First-principles data

## Rh$_2$NiAl$_4$(10-11) surface [R-3m, rhombohedral], 14.1 Å film
PET-OMat-S (machine-learned potential) results
surface formation energy: 1.83 J/m2

## TiCrC [R3m], (11-20) surface, 5.9 Å film
r²SCAN results
surface formation energy: 3.03 J/m2